DFT results

When Cr2O4Si (space group Fddd, no. 70) is calculated with r²SCAN, the density is 4.27 g/cm^3, the E_hull (compound itself excluded from the hull) is 113 meV per atom and the cohesion energy is 5.63 eV atom⁻¹.
We ran r²SCAN on Ho4Se3Te (space group P6_3/mmc, no. 194) and found that its density is 8.68 g/cm^3, its E_hull (compound itself excluded from the hull) is 2 meV per atom and its total density of states (TDOS) at EF is 0.35 per eV per atom.
We ran r²SCAN on cubic CdO2 and found that its density is 6.39 g/cm^3, its E_hull (compound itself excluded from the hull) is 177 meV per atom and its cohesion energy is 2.92 eV atom⁻¹.
When AuBi15Lu16O48 (space group R3, no. 146) is calculated with r²SCAN, the density is 9.53 g/cm^3, the E_hull (compound itself excluded from the hull) is 72 meV per atom and the cohesion energy is 5.51 eV atom⁻¹.
We ran r²SCAN on O5PaSb (space group C2/c, no. 15) and found that its density is 7.25 g/cm^3, its E_hull (compound itself excluded from the hull) is -70 meV per atom and its cohesion energy is 5.96 eV atom⁻¹.
When PbSb2O6-type CaO6Sb2 is calculated with r²SCAN, the density is 5.23 g/cm^3, the E_hull (compound itself excluded from the hull) is -78 meV per atom and the cohesion energy is 4.76 eV atom⁻¹.
We ran PBEsol on PTh (space group Fm-3m, no. 225) and found that its density is 8.95 g/cm^3, its E_hull (compound itself excluded from the hull) is -269 meV per atom and its total density of states (TDOS) at EF is 0.62 per eV per atom. Experiment gives it a density of 8.81 g/cm³ (cubic).
We ran r²SCAN+rVV10 on Ge3As2Te6 (space group R-3m) and found that its density is 6.32 g/cm^3, its E_hull (compound itself excluded from the hull) is 34 meV per atom and its cohesion energy is 3.04 eV atom⁻¹. Measurements on Ge3As2Te6 (R-3m) find a density of 6.29 g/cm³ (trigonal, X-ray density).